Calculated properties

When a free-standing 2D crystal of PbGeO2 (Pc, #7) (1L) is calculated with rev-vdW-DF2, the calculated energy gap is 2.38 eV.
We ran DFT (PBEsol) on Na4Br3Cl (Pm-3m, #221) and found that its cell volume per atom is 25.2 Å³ per atom.